amorphous InGaZnO4 quenched at 3 K/ps, Zn atom (bonded to 4 O and 1 H; to 4 O without the defect; 2.18 Å from the defect) at an O vacancy holding one H (charge -1; as H on metal; the missing O was bonded to 1 In, 1 Ga and 2 Zn; nearest metals Ga at 1.2 Å, Ga at 1.7 Å, Ga at 2.8 Å, Zn at 3.0 Å and In at 3.3 Å) by DFT-r2SCAN (remark: such values missed their lab check; a learned potential made the glass; it may ionize in a larger cell; metals trap two of the electrons, and in HSE06 such forms are almost never as stable as charge +1) -> quadrupole coupling C_Q of ⁶⁷Zn -35.8 MHz, field-gradient asymmetry η 0.10
amorphous SiO2 surface bearing 4.1 OH groups per nm², reaction O-H* + MoO2Cl2 → O-MoO2Cl* + HCl at a full inhibitor layer of dichlorodimethylsilane (bound by SiMe2Cl2 + H* → SiC2H6Cl* + HCl; 2.8 per nm²), less one molecule per cell,, 1.45 nm² supercell, gas pressure 10 Pa by transition-state theory on ωB97M-V//r2SCAN+rVV10 (remark: not checked against measurements; one patch of a glass that a learned potential made; the slab has a lower form; with estimated vibrations) -> log10 of the net rate per site in s⁻¹, ignoring competing reactions (250 °C) -3.0, log10 of the net rate per site in s⁻¹, ignoring competing reactions (400 °C) -2.5, log10 of the net rate per site in s⁻¹, ignoring competing reactions (550 °C) -2.1